First-principles data

Formula & System & Method & Remark & Core-level Pt 4f7/2 binding energy (from the Fermi level, calibrated to one measured line) [eV] & Core-level Pt 4f7/2 binding-energy shift (relative to the substrate's own line) [eV] \\
\hline
adsorbate-free Pt (111) facet & surface Pt atom (bonded to H and 9 Pt; level with the adsorbate-free surface's top heavy atom; one of 3 alike) beside the adsorbed product of the step Ru(dmbd)(CO)3 → C9H9O3Ru* + H* (Ru(dmbd)(CO)3 dissociates at a C-H bond of one of the diene's methyls; dmbd = 2,3-dimethylbutadiene), surface concentration Γ = 0.94 nm⁻² & RPBE ΔSCF on r2SCAN+rVV10 geometries & its lab check passed, but had no case like this; the program warned about the relaxation's electronic state; the product may have lower forms & 70.87 & -0.19 \\